DFT results

## (001)-oriented polar orthorhombic HfO2 (space group Pca2_1) between short-circuited (111)-oriented palladium electrodes, 8 cation layers thick, fcc Pd strained to match the film, abrupt interfaces, single domain, polarization referenced to cubic fluorite
TASK on r2SCAN+rVV10 geometries results
remark: the same calculation in HSE06 missed its lab check; the electrode is strained by up to 5.3%; an electrode reconstructed
electron barrier (interface that the polarization points away from): 3.38 eV
electron barrier (interface that the polarization points toward): 3.84 eV
hole barrier (interface that the polarization points away from): 2.49 eV
hole barrier (interface that the polarization points toward): 2.04 eV

## short-circuited Pd(001)/KNbO3(001)/Pd(001) capacitor with a tetragonal P4mm film, 16 cation planes from NbO2 at the bottom to KO at the top, Pd (fcc) strained to the film's in-plane cell, sharp-interface monodomain model, P directed bottom to top after flipping spontaneously
HSE06 band edges on the r2SCAN+rVV10 line-up results
remark: this method missed its lab check; carriers spilled into the film in r2SCAN+rVV10, so barriers and fields reflect a pinned band edge, not the interface
electron barrier (interface that the polarization points away from): 0.22 eV
electron barrier (interface that the polarization points toward): 0.71 eV
hole barrier (interface that the polarization points away from): 2.70 eV
hole barrier (interface that the polarization points toward): 2.20 eV

## (001)-oriented polar orthorhombic Hf0.5Zr0.5O2 (space group Pca2_1) between short-circuited (110)-oriented tungsten electrodes, 8 cation planes thick, ordered alloy, bcc W strained to fit the film, abrupt single-domain model, polarization counted from cubic fluorite, with 1/2 O added and 1/2 H added for each outermost cation at its top interface, polarized away from the top interface
r2SCAN+rVV10 results
remark: the same calculation in HSE06 missed its lab check
electron barrier (interface that the polarization points away from): 1.68 eV
electron barrier (interface that the polarization points toward): 1.89 eV
hole barrier (interface that the polarization points away from): 2.92 eV
hole barrier (interface that the polarization points toward): 2.72 eV

## short-circuited Pt(001)/BaTiO3(001)/Pt(001) capacitor with a tetragonal P4mm film, 17 cation planes thick, ending in BaO, at -3% biaxial strain, fcc Pt strained to fit the film, single domain
LDA on r2SCAN+rVV10 geometries results
remark: the same calculation in HSE06 missed its lab check; an interface reacted
electron barrier (interface that the polarization points away from): 0.30 eV
electron barrier (interface that the polarization points toward): 0.55 eV
hole barrier (interface that the polarization points away from): 1.53 eV
hole barrier (interface that the polarization points toward): 1.28 eV

## PbTiO3(001) thin-film capacitor (polar tetragonal P4mm phase) with Ir-terminated IrAl(001) electrodes at zero bias (short circuit), 16 cation planes thick, ending in TiO2 below and PbO above, CsCl-type IrAl strained to fit the film, abrupt single-domain model, polarized away from the top interface
PBEsol with a finer k-mesh on r2SCAN+rVV10 geometries results
remark: the same calculation in HSE06 missed its lab check; the electrode is strained by up to 8.3%; carriers spilled into the film in r2SCAN+rVV10, so barriers and fields reflect a pinned band edge, not the interface
electron barrier (interface that the polarization points away from): 0.52 eV
electron barrier (interface that the polarization points toward): -0.16 eV
hole barrier (interface that the polarization points away from): 1.14 eV
hole barrier (interface that the polarization points toward): 1.83 eV

## (001)-oriented polar orthorhombic Hf0.5Zr0.5O2 (space group Pca2_1) between short-circuited (111)-oriented copper electrodes, ferroelectric: ordered alloy, 8 cation layers, single domain, electrodes: FCC Cu strained to the ferroelectric, interfaces: abrupt, polarization reference: cubic fluorite
RPBE on r2SCAN+rVV10 geometries results
remark: the same calculation in HSE06 missed its lab check
electron barrier (interface that the polarization points away from): 1.81 eV
electron barrier (interface that the polarization points toward): 2.25 eV
hole barrier (interface that the polarization points away from): 2.36 eV
hole barrier (interface that the polarization points toward): 1.92 eV

## a shorted capacitor of wurtzite Al0.67Sc0.33N (0001) between Ta-ended TaN(111) electrodes, 8 cation planes thick, ordered alloy with zigzag chains of the rarer cation, rock-salt TaN strained to fit the film, abrupt single-domain model
self-consistent HSE06 on r2SCAN+rVV10 geometries results
remark: the same calculation in HSE06 missed its lab check; the electrode is strained by up to 5.4%; a band edge is near the Fermi level in r2SCAN+rVV10, so carriers may spill into the film; a hybrid is unreliable in the metal
electron barrier (interface that the polarization points away from): 1.23 eV
electron barrier (interface that the polarization points toward): 0.34 eV
hole barrier (interface that the polarization points away from): 2.76 eV
hole barrier (interface that the polarization points toward): 3.65 eV

## BaTiO3(001) thin-film capacitor (polar tetragonal P4mm phase) with Ir-terminated IrAl(001) electrodes at zero bias (short circuit), 16 cation planes thick, ending in TiO2 below and BaO above, CsCl-type IrAl strained to fit the film, abrupt single-domain model, polarized toward the top interface
PBEsol on r2SCAN+rVV10 geometries results
remark: the same calculation in HSE06 missed its lab check; the electrode is strained by up to 6.2%; a band edge may be pinned at the Fermi level
electron barrier (interface that the polarization points away from): 0.24 eV
electron barrier (interface that the polarization points toward): 0.62 eV
hole barrier (interface that the polarization points away from): 1.59 eV
hole barrier (interface that the polarization points toward): 1.21 eV

## (111)-oriented polar orthorhombic Hf0.5Zr0.5O2 (space group Pca2_1) between short-circuited (0001)-oriented ruthenium electrodes, tFE = 6 cation layers, ordered cations, hcp-Ru strained to the FE lattice, abrupt monodomain model, P vs. cubic fluorite, 1/2 extra N per outermost cation at the FE/top electrode interface, Pup state
HSE06 band edges on the r2SCAN+rVV10 line-up results
remark: this method missed its lab check
electron barrier (interface that the polarization points away from): 2.29 eV
electron barrier (interface that the polarization points toward): 2.59 eV
hole barrier (interface that the polarization points away from): 3.46 eV
hole barrier (interface that the polarization points toward): 3.17 eV

## (001)-oriented polar orthorhombic Hf0.5Zr0.5O2 (space group Pca2_1) between short-circuited (110)-oriented tantalum electrodes, thickness 8 cation planes, chemically ordered alloy, bcc-Ta strained in plane to the ferroelectric, atomically sharp interfaces, monodomain, polarization with respect to the cubic fluorite phase
RPBE on r2SCAN+rVV10 geometries results
remark: the same calculation in HSE06 missed its lab check
electron barrier (interface that the polarization points away from): 1.06 eV
electron barrier (interface that the polarization points toward): 1.41 eV
hole barrier (interface that the polarization points away from): 3.11 eV
hole barrier (interface that the polarization points toward): 2.76 eV

## a shorted capacitor of tetragonal (P4mm) BaTiO3 (001) between RuO2-ended SrRuO3(001) electrodes, 17 cation planes thick, ending in BaO, at -3% biaxial strain, cubic perovskite SrRuO3 strained to fit the film, abrupt single-domain model
PBEsol on r2SCAN+rVV10 geometries results
remark: the same calculation in HSE06 missed its lab check; sensitive to the k-mesh; sensitive to spin; carriers spilled into the film in r2SCAN+rVV10, so barriers and fields reflect a pinned band edge, not the interface
electron barrier (interface that the polarization points away from): 0.96 eV
electron barrier (interface that the polarization points toward): -0.28 eV
hole barrier (interface that the polarization points away from): 0.90 eV
hole barrier (interface that the polarization points toward): 2.15 eV

## wurtzite AlN(0001) capacitor with short-circuited Cr(110) electrodes, 8-cation-layer monodomain film, abrupt interfaces, body-centered cubic chromium strained to match
PBEsol on r2SCAN+rVV10 geometries results
remark: the same calculation in HSE06 missed its lab check
electron barrier (interface that the polarization points away from): 1.72 eV
electron barrier (interface that the polarization points toward): 2.47 eV
hole barrier (interface that the polarization points away from): 2.52 eV
hole barrier (interface that the polarization points toward): 1.77 eV